Simulation summary

Q: What does ωB97M-V/SMD//B3LYP-D4 give for the transition state in the aqueous cleavage of the Al-O bond of Al(OH)2(H2O)-OSi(OH)3 (a cluster model of a silicate of Al) by water (helped by NH3) (3 further explicit waters, etchant at 1 mol/L, hydrolysis; at this point: Al-O breaks)?
A: The Al-O Wiberg bond order (bond to the leaving group) is 0.14, the intrinsic atomic orbital charge on the central Al is 1.50 e and the intrinsic atomic orbital charge on the leaving O is -1.03 e.

Task: estimate the ωB97M-V/SMD//B3LYP-D4 result for the first intermediate in the aqueous cleavage of the Al-O bond of Al(OH)2(H2O)-OSi(OH)3 (a cluster model of a silicate of Al) by F⁻ (3 further explicit waters, etchant at 1 mol/L, a path on which the metal first binds the new group; at this point: with the bond whole and a new group other than water on the metal).
Answer: Al-O Wiberg bond order (bond to the leaving group) 0.58, intrinsic atomic orbital charge on the central Al 1.57 e, intrinsic atomic orbital charge on the leaving O -1.07 e and Al-F Wiberg bond order (new bond) 0.55

Task: estimate the ωB97M-V/SMD//B3LYP-D4 result for the second transition state in the aqueous cleavage of the Al-O bond of Al(OH)2(H2O)-OSi(OH)3 (a cluster model of a silicate of Al) by two HF (3 further explicit waters, etchant at 1 mol/L, its parts already together, a path on which the metal first binds the new group; at this point: Al-F forms).
Answer: Al-O Wiberg bond order (bond to the leaving group) 0.55, intrinsic atomic orbital charge on the central Al 1.53 e, intrinsic atomic orbital charge on the leaving O -1.08 e and Al-F Wiberg bond order (forming bond) 0.13

Task: estimate the ωB97M-V/SMD//B3LYP-D4 result for the third intermediate in the aqueous cleavage of the Al-O bond of Al(OH)2(H2O)-OSi(OH)3 (a cluster model of a silicate of Al) by HF2⁻ (3 further explicit waters, etchant at 1 mol/L, a path on which the metal first binds the new group; at this point: with the bond whole and a new group other than water on the metal).
Answer: Al-O Wiberg bond order (bond to the leaving group) 0.26, intrinsic atomic orbital charge on the central Al 1.53 e and intrinsic atomic orbital charge on the leaving O -0.87 e